DFT results

Q: What does PBEsol give for Rb3VO4 (I-42m)?
A: The static dielectric constant κ is 7.2.

Q: What does SOGGA give for Sc₂ZnAl (Fm3̄m)?
A: The average DOS within approximately ±0.2 eV of the Fermi level is 0.618 states/eV per atom and the ⟨vF⟩ is 3.455 10⁵ m/s.

Task: estimate the optB86b-vdW result for Ba₂AgO₂F (R3̄m).
Answer: theoretical minimum direct band gap 2.824 eV

Task: estimate the LDA result for TiSiC₂ (P4̄m2) (remark: doubtful: the gap is so narrow that the bands may be inverted).
Answer: hole effective mass (harmonic mean over directions) 1.179 m₀

Q: What does MEAM (force field) give for TiAl3-type VPd₃ (biaxially strained by -1% in the (001) plane)?
A: The strain energy is 1.101 meV atom⁻¹ and the mean in-plane stress (negative in compression) is -1.225 GPa.

Task: estimate the LDA result for LaSc₄ (I4/mmm) (uniaxial strain ε = +1.2% along [001]).
Answer: V/N 25.1 Å³/atom

Task: estimate the MVS result for CsRbLi₄As₂ (Pmm2) (remark: doubtful).
Answer: hole effective mass (harmonic mean over directions) 0.541 m₀

Q: What does r2SCAN-L give for WNb₂VC₄ (Pmm2)?
A: The theoretical band gap is 0.00 eV.

Task: estimate the HSE06 result for Li3Ag2HgAt6 (P31m).
Answer: theoretical band gap 0.00 eV

Q: What does PBEsol give for Mg₃Cd₃Se₂Te₄ (P3m1) (biaxially strained by -1% in the (0001) plane)?
A: The V/N is 31.0 Å³/atom.

Q: What does Stillinger-Weber (force field) give for CdZnSSe (Pmm2) (biaxially strained by +1.2% in the (001) plane)?
A: The strain energy is 2.307 meV atom⁻¹ and the mean in-plane stress (negative in compression) is 1.286 GPa.

Q: What does rev-vdW-DF2 give for ScWN3 (Pmc21)?
A: The theoretical minimum direct band gap is 1.776 eV.

Q: What does HSE06 give for Ta₃PtN (Pm3̄m) (in the V₃PtN lattice)?
A: The average DOS within approximately ±0.2 eV of the Fermi level is 0.469 states/eV per atom.

Task: estimate the PBEsol result for InGa₃BNP₄ (Cm).
Answer: V/N 17.2 Å³/atom

Task: estimate the r2SCAN result for CaPtAsN (P4/nmm).
Answer: ρ 7.927 g cm⁻³, average nearest-neighbor distance 2.091 angstrom, cell parameter a 3.911 angstrom, cell length c 8.879 angstrom and mean distance between the platinum site and the 8 closest atoms 2.638 angstrom

Q: What does PBEsol give for InGa3NAs3 (Amm2)?
A: The theoretical band gap is 0.00 eV.

Q: What does PBEsol give for CuAl (Pm3̄m) (biaxially strained by +2.4% in the (001) plane) (remark: without LO-TO splitting)?
A: The highest Γ-point phonon frequency is 256 1/cm.

Q: What does r2SCAN give for La₂GaSn₂Ge (P6̄m2)?
A: The enthalpy of formation is -0.67 eV atom⁻¹.

Q: What does HSE06 give for Cs₂Al₂Sb₂S (C2/m)?
A: The theoretical band gap is 1.41 eV.

Q: What does r2SCAN give for CaAuCu (Imm2)?
A: The V/N is 20.2 Å³/atom.

Task: estimate the r2SCAN result for In₂Ga₂P₃As (Cmm2).
Answer: bulk modulus B0 74 GPa

Q: What does HSE12s give for wurtzite cadmium oxide (optimized starting from the Cmc2_1 phase) (remark: doubtful: it includes the strain energy of another functional's geometry)?
A: The energy relative to wurtzite is 0.010 meV atom⁻¹.

Task: estimate the rVV10 result for CaSr₂Br₆ (R3̄m) (remark: without LO-TO splitting).
Answer: highest Γ-point phonon frequency 207 1/cm

Q: What does PBEsol give for Y₂ZnAl (P4/mmm) (remark: doubtful: two programs disagree under PBEsol)?
A: The electrical resistivity at 300 K is 39.2 uOhm cm.